Calculated properties

At the PBEsol level, the B19 TiAu(110) surface (No. 51) (7.3 Å film) shows a surface energy γ of 1.8 J/m2.